Calculated properties

low quartz (SiO2), Ag(i), charge 0, spin 1/2, about C2 symmetry, nucleus: O with 2 Si at 1.61 Å, 3.38 Å from the atom with the most spin, mean of 2 alike
functional: hybrid DFT (HSE06)
remark: this charge is never the stable one
l = 1 component of the spin population in the atom's PAW sphere: 0.003 electrons

baddeleyite-type HfO2, N(i)-N(i) complex, charge -1, spin 1/2, about Ci symmetry, nucleus: N with 1 N at 1.16 Å and 3 Hf at 2.12 to 2.82 Å, part of the defect and with the most spin, mean of 2 alike
functional: hybrid DFT (HSE06)
l = 1 component of the spin population in the atom's PAW sphere: 0.225 electrons

β-Si3N4 (P63/m), B on Si's site next to P on Si's site, charge -1, spin 1/2, about C1 symmetry, nucleus: N with 1 B at 1.60 Å, 1 P at 1.67 Å and 1 Si at 1.76 Å, 1.67 Å from the atom with the most spin
functional: hybrid DFT (HSE06)
remark: this charge is never the stable one
l = 1 component of the spin population in the atom's PAW sphere: 0.048 electrons

α-Al2O3, P(O), charge 0, spin 1/2, about C2 symmetry, nucleus: O with 4 Al at 1.81 to 2.12 Å, 2.79 Å from the atom with the most spin, mean of 2 alike
functional: hybrid DFT (HSE06)
l = 1 component of the spin population in the atom's PAW sphere: 0.007 electrons